Computed values

| Crystal | Symmetry | Method | Formation energy [eV per atom] |
|---|---|---|---|
| BAsO3 | Cc, #9 | DFT (r2SCAN) | -1.85 |